Calculated properties

When the Ni2Cu(11-20) surface in P-3m1, trigonal (5.0 Å thick film) is calculated with PET-OMat-S (machine-learned potential), the surface energy γ is 2.24 J/m².
We ran DFT (PBE) on ordered MgSn0.25Si0.25Ge0.5O3 in P1, triclinic and found that its conduction-band effective mass is 0.28 mₑ.